AlO3Sc, 2D sheet; DFT (PBEsol); ⟨dNN⟩ 1.904 Å; thickness between the outermost atoms 4.474 Å; a-axis length 3.113 Å; mean distance between the scandium site and the 4 closest atoms 1.931 Å
tetragonal ordered AlAs0.5Sb0.5 (space group P-4m2), +2% strain along the [110] axis, no transverse cell relaxation; DFT (PBEsol); ⟨dNN⟩ 2.550 Å; distance from antimony to the closest atom in its first coordination shell 2.644 Å; maximum first-shell bond length around antimony 2.644 Å
LiSn2B4 (space group Amm2), on the lattice of LiSn2C4; rev-vdW-DF2; ⟨dNN⟩ 1.924 Å; mean distance between the boron site and the 2 closest atoms 1.582 Å
tetragonal MgO6Sn5 (space group P4mm), (001)-plane biaxial strain: +1.5%, cell clamped out of plane; r2SCAN+D3(BJ); ⟨dNN⟩ 2.171 Å; distance from magnesium to the closest atom in its first coordination shell 1.980 Å; maximum first-shell bond length around magnesium 1.980 Å
orthorhombic Hf3MoN2 (space group Amm2), fixed Hf3ZrN2 cell; DFT (PBEsol); ⟨dNN⟩ 2.197 Å; mean distance between the molybdenum site and the 3 closest atoms 2.205 Å
TiRhAl2 (space group I4/mmm), on the lattice of TiCoAl2; DFT (PBE); ⟨dNN⟩ 2.629 Å; mean distance between the rhodium site and the 14 closest atoms 2.803 Å
HfNbTi2O8 (space group Cm), +1.6% biaxial strain in the (100) plane, other dimensions held; DFT (PBEsol); ⟨dNN⟩ 1.924 Å; distance from hafnium to the closest atom in its first coordination shell 2.005 Å; maximum first-shell bond length around hafnium 2.268 Å
Nd2Zn3Tl3 (space group Pmmm), +1.6% biaxial strain in the (010) plane, other dimensions held; DFT (PBE); ⟨dNN⟩ 3.253 Å; distance from zinc to the closest atom in its first coordination shell 3.219 Å; maximum first-shell bond length around zinc 3.446 Å
monoclinic HfN2OTi (space group Cm), [100], [010] shear strain component = +3.38%; DFT (PBEsol) (remark: doubtful: the cells may differ in a second way, such as a distortion that only some of them made, so their differences needn't come from the stated change); ⟨dNN⟩ 2.001 Å; distance from titanium to the closest atom in its first coordination shell 1.847 Å; maximum first-shell bond length around titanium 2.288 Å
CdO, sheet, on the lattice of SnO; DFT (PBEsol); ⟨dNN⟩ 2.191 Å; thickness between the outermost atoms 2.265 Å; mean distance between the cadmium site and the 3 closest atoms 2.198 Å
orthorhombic CN3Ti4 (space group Cmmm), +3.6% strain along the [001] axis, no transverse cell relaxation; DFT (PBE); ⟨dNN⟩ 2.133 Å; distance from nitrogen to the closest atom in its first coordination shell 2.137 Å; maximum first-shell bond length around nitrogen 2.185 Å
trigonal CdI4Pb (space group P3m1), (0001)-plane biaxial strain: +3.6%, cell clamped out of plane; PBE+D3(BJ); ⟨dNN⟩ 3.159 Å; distance from lead to the closest atom in its first coordination shell 3.244 Å; maximum first-shell bond length around lead 3.244 Å
monoclinic Ge5Sn (space group C2/m), (001)-plane biaxial strain: +1%, cell clamped out of plane; DFT (PBE); ⟨dNN⟩ 2.534 Å; distance from tin to the closest atom in its first coordination shell 2.661 Å; maximum first-shell bond length around tin 2.696 Å
orthorhombic ordered Sr5Ge1.5Si1.5 (space group F222), (100)-plane biaxial strain: +3%, cell clamped out of plane; DFT (PBEsol); ⟨dNN⟩ 3.119 Å; distance from strontium to the closest atom in its first coordination shell 3.254 Å; maximum first-shell bond length around strontium 3.522 Å
hexagonal PbSe2Ta (space group P-6m2), [0001], [1-100] shear strain component = +4.5%; DFT (PBE); ⟨dNN⟩ 2.730 Å; distance from selenium to the closest atom in its first coordination shell 2.608 Å; maximum first-shell bond length around selenium 2.611 Å
trigonal Mn2Sb2Te5 (space group P-3m1), [1-100], [0001] shear strain component = +1.5%; rev-vdW-DF2; ⟨dNN⟩ 2.914 Å; distance from manganese to the closest atom in its first coordination shell 2.853 Å; maximum first-shell bond length around manganese 2.918 Å
tetragonal Co9NbTaTi (space group P4mm), (001)-plane biaxial strain: +2.4%, cell clamped out of plane; DFT (PBEsol); ⟨dNN⟩ 2.540 Å; distance from niobium to the closest atom in its first coordination shell 2.552 Å; maximum first-shell bond length around niobium 2.583 Å
PbPtSe4, sheet; DFT (PBE); ⟨dNN⟩ 2.589 Å; thickness between the outermost atoms 3.096 Å; a-axis length 3.861 Å; unit cell dimension b 6.760 Å; mean distance between the lead site and the 6 closest atoms 2.831 Å
BiTaSe4 (space group P-6m2), on the lattice of BiTaS4; PBE+D3(BJ); ⟨dNN⟩ 2.714 Å; mean distance between the selenium site and the 3 closest atoms 2.714 Å
rock-salt AgCl (space group Fm-3m), (111)-plane biaxial strain: -3%, cell clamped out of plane; DFT (PBE); ⟨dNN⟩ 2.747 Å; distance from silver to the closest atom in its first coordination shell 2.747 Å; maximum first-shell bond length around silver 2.747 Å
tetragonal AlBP2 (space group P-4m2), [110], [001] shear strain component = +4.5%; DFT (PBEsol); ⟨dNN⟩ 2.096 Å; distance from aluminum to the closest atom in its first coordination shell 2.301 Å; maximum first-shell bond length around aluminum 2.331 Å
tetragonal AsGa3Sb2 (space group I-4m2), (001)-plane biaxial strain: +4.5%, cell clamped out of plane; DFT-LDA; ⟨dNN⟩ 2.621 Å; distance from arsenic to the closest atom in its first coordination shell 2.571 Å; maximum first-shell bond length around arsenic 2.571 Å
orthorhombic Al2InN3 (space group Cmc2_1), (001)-plane biaxial strain: +3%, cell clamped out of plane; DFT (PBE); ⟨dNN⟩ 1.990 Å; distance from nitrogen to the closest atom in its first coordination shell 1.939 Å; maximum first-shell bond length around nitrogen 1.956 Å
Cd4SnS3Te2 (space group I4mm), on the lattice of Pb4SnS3Te2; r2SCAN meta-GGA; ⟨dNN⟩ 2.598 Å; mean distance between the cadmium site and the 6 closest atoms 2.999 Å